Calculated properties

The vacancy-aluminum pair (VO–AlY) in cubic Y2O3 (space group Ia-3) (charge -1, spin 1/2, on the Y site with 6 O at a mean 2.28 Å, about C1 symmetry, nucleus: Y with 5 O at 2.15 to 2.37 Å, 3.62 Å from the atom with the most spin) was studied in PBEsol on HSE06 geometries (remark: hardly checked against measurements for such a metal; the orbital term is left out, and may be large; the isotropic part lacks core polarization), where its A_iso(⁸⁹Y) equals -24.5 MHz and its A_dip(⁸⁹Y) (A∥ = A_iso + 2A_dip) equals -2.73 MHz.